Calculated properties

r2SCAN shifted to the HSE06 gap gives Ba3HoRu2O9 in P63/mmc a long-wavelength refractive index of 2.44, an ion-clamped dielectric constant of 5.94, a real refractive index (589 nm) of 2.33, a birefringence in the long-wavelength limit of 0.346, a birefringence at a wavelength of 589 nm of 0.795 and an energy at which direct absorption first reaches 1 per micrometre of 1.70 eV.

r2SCAN+U+rVV10 shifted to the HSE06 gap predicts that Rb$_2$VCl$_5$ in Fmm2, orthorhombic has a long-wavelength refractive index of 1.66, an ion-clamped dielectric constant of 2.76, a real refractive index (589 nm) of 1.69, a birefringence in the long-wavelength limit of 0.038, a birefringence at a wavelength of 589 nm of 0.042 and a constringence of 31.

r2SCAN+rVV10 shifted to the HSE06 gap gives KCeBr$_4$ in C2/m, monoclinic a long-wavelength refractive index of 1.65, an ion-clamped dielectric constant of 2.74, a real refractive index (589 nm) of 1.67, a birefringence in the long-wavelength limit of 0.057, a birefringence at a wavelength of 589 nm of 0.061 and a constringence of 51.

r2SCAN shifted to the HSE06 gap predicts that BiIrSe in P213 has a long-wavelength refractive index of 4.31, an ion-clamped dielectric constant of 18.6, a real refractive index (589 nm) of 6.37, an energy at which direct absorption first reaches 1 per micrometre of 1.61 eV, a computed absorption onset relative to the band gap of 0.43 eV and an energy at which direct absorption first reaches 10 per micrometre of 1.66 eV.